Calculated properties

At the LAK level, Sr<sub>2</sub>Mg<sub>4</sub>CuAu in Amm2 (superlattice with 1/1 periodicity) shows an electronic density of states near the Fermi level (within about 0.4 eV) of 0.496 states/eV per atom.
According to TM, TaVNi<sub>6</sub> in P2<sub>1</sub>/m (superlattice with 2/2 periodicity) has an electronic density of states near the Fermi level (within about 0.4 eV) of 0.761 states/eV per atom.